DFT results

At the r²SCAN+rVV10//rev-vdW-DF2 level, the gas–solid reaction 5 TiI4(g) + 23 SiCl4(g) + 16 H2(g) → Ti5Si3(s) + 20 SiCl3I(g) + 32 HCl(g) (remark: this method missed its lab check, putting depositions too far uphill) shows an electronic energy of reaction of 30.26 eV, a ΔG at 200 °C with each gas at 1 bar of 23.06 eV, a ΔG at 300 °C with each gas at 1 bar of 21.55 eV and a ΔG at 400 °C with each gas at 1 bar of 20.05 eV.
At the LAK on r²SCAN geometries level, an In atom (with a share of the trapped electrons; neighbours O at 2.13, 2.14 and 2.16 Å; nearest metal Zn at 2.72 Å; 1.57 Å from the defect) at an O vacancy with one H 2.5 Å away (charge -1; as H on metal; the missing O was bonded to 1 In and 3 Zn; the metals nearest to the vacant site are In at 1.6 Å, Zn at 1.8 Å, Zn at 1.8 Å, Zn at 2.1 Å and In at 3.4 Å) in amorphous In-Zn oxide (In:Zn = 1:2) (remark: such values missed their lab check, which had only other elements; a learned potential made the glass; it may ionize in a larger cell; metals trap two of the electrons, and in HSE06 such forms are almost never as stable as charge +1) shows a QCC C_Q for In-115 of 166 MHz and an asymmetry parameter of the nuclear quadrupole interaction of 0.82.
At the RPBE level, the •Ge≡O3 defect near the GeO2/Ge(001) interface (3.7 Å into the amorphous GeO2 from interface 2, total charge 0, reaction: Ge• + H2O → Ge-OH + H) (remark: one path at one site in one model; the released atom ends up bonded, not free; the reactants have a lower arrangement; not checked against measurements) shows a forward reaction barrier of 1.70 eV and a ΔE = E_final − E_initial of 0.14 eV.
At the HSE06 (relaxed in HSE06) level, interstitial H in amorphous In-Ga oxide (In:Ga = 1:1) (mean over samples, Fermi level at the conduction band minimum, against ½H2) (remark: a learned potential made the glass; the activation energy is too high, to judge by measurements) shows a combined formation (lowest) and long-range migration energy, E_f + E_b, in the +1 charge state of 0.34 eV.
At the rev-vdW-DF2//r²SCAN+rVV10 level, the etch step (*Ge)(*Si)(*SiF)GeF + F(g) → (*Ge)(*Si)GeF2 + *SiF• (F• breaking the Ge-Si dimer bond, from the Ge side) on Si0.5Ge0.5(100)-(2×1), with one F on each dimer atom (at a site where one Ge atom starts bonded to F at 1.74, Si at 2.40, Si at 2.47, Ge at 2.44 Å, 1.22 nm² cell) (remark: r2SCAN+rVV10 missed its lab check on barriers; a barrierless path may exist; a lower path may exist; any barrier to the etchant's arrival is left out; its electronic state is in doubt; one random arrangement of the alloy; semilocal DFT tends to lower or remove radicals' barriers; the saddle covers only a later part of the step) shows a transition-state energy relative to the initial state of the path of 0.31 eV and a ΔE_TS (relative to the separated reactants) of -3.07 eV.
According to r²SCAN+rVV10, a ferroelectric Pca2_1 Hf0.5Zr0.5O2(001) film sandwiched between Ag(111) electrodes under short-circuit conditions (8 cation planes thick, ordered alloy, fcc Ag strained to fit the film, abrupt single-domain model, polarization counted from cubic fluorite, polarized from bottom to top, with one O moved from the film's outermost layer into the electrode at the top interface, one per 79 Å², neutral cell) (remark: not checked against measurements) has an excess Bader electron count due to the defect, summed over the bottom electrode's own atoms of -0.02, a Bader electron transfer from the defect to the top electrode atoms of -0.16, a q_Bader of the moved O of -1.04 e and an insertion depth of the moved O relative to the first metal plane of the electrode of 1.01 Å.
According to r2SCAN meta-GGA, a nearest-neighbor H_i–Sc_Hf pair in HfZrO4 (HZO) (Pc) (ordered alloy, ground-state structure in each charge state) (remark: not checked against measurements) has a relaxation volume at charge -2, Fermi level at the top of the valence band of 4.4 Å^3, a trace of the relaxation volume tensor for q = -2, E_F at the CBM of 0.2 Å^3, a dE_f/dε_∥ ((001) biaxial strain, tension positive, charge state -2, E_F = E_VBM) of -14 meV/% and a dE^f/dε under [100] uniaxial tension, charge state -2, E_F = E_V of 63 meV/%.
At the RPBE//r²SCAN+rVV10 level, the reaction La* + 3 Cl* + 2 CH3COOH(g) → La vacancy + LaCl(CH3COO)2(g) + 2 HCl(g) at a top La atom (originally bonded to 8 Cl) on (10-10) surface of LaCl3 (simulation cell with a 1.96 nm² cross-section parallel to the surface) (remark: r2SCAN+rVV10 missed its lab check on which materials etch) shows a total reaction energy per atom removed of 2.00 eV.